At the LDA on PBEsol geometries level, Co randomly substituted for Si in cubic CoSi2 (Fm-3m) (5.8 per 100 lattice sites, or 9% of the Si sites, begun with parallel moments) shows an average magnitude of the atomic magnetic moments of 0.03 μB and a largest local magnetic moment magnitude of 0.93 μB.